* rhombohedral LaAlO3 in R-3c, N on O's site next to a vacancy of La, in its lowest form at each charge: DD-r²SCAN (remark: its two charges lie on unlike sites or axes; not checked against measurements) (+2/+1) double donor level above the valence band 1.61 eV
* a-InGaZnO (In:Ga:Zn = 2:1:1), O atom (neighbours Ga at 1.86 Å (which has 4 O), In at 2.10 Å (5 O), Zn at 2.12 Å (4 O), In at 2.53 Å (6 O)), quenched, defect-free, sample ID 6, 1 eV broadening applied, energy calibrant: measured ZnO peak: r²SCAN with a full core hole (remark: not checked against measurements; a learned potential made the glass) O K-edge XANES peak height (absolute cross section, peak 1 of 4) 1.00 Mb, O K-edge XANES peak height (absolute cross section, 2nd of 4 peaks) 0.82 Mb, σ_peak (O K-edge XAS, peak 3 of 4) 0.85 Mb, σ_abs at the 4th of 4 O K-edge maxima 0.46 Mb
* Mo in Im-3m, ordered alloy with Se on 1 of 16 Mo sites, neutral Mo15Se cell of symmetry Pm-3m: DFT (r2SCAN) (remark: good to about 1 Å³) volume change per Se atom relative to the pure host -0.4 Å3
* reaction Cu(hfac)(vtms)(g) + 1/2 HCOOH(g) → Cu(s) + Hhfac(g) + vtms(g) + 1/2 CO2(g), Hhfac: hexafluoroacetylacetone (enol), hfac: hexafluoroacetylacetonate, vtms: vinyltrimethylsilane, SiC5H12: optB88-vdW//rev-vdW-DF2 (remark: this method missed its lab check, putting depositions too far uphill) reaction energy (electronic) 0.06 eV, free energy change of the reaction at 200 °C, 1 bar of each gas -0.81 eV, free energy change of the reaction at 300 °C, 1 bar of each gas -0.98 eV, free energy change of the reaction at 400 °C, 1 bar of each gas -1.15 eV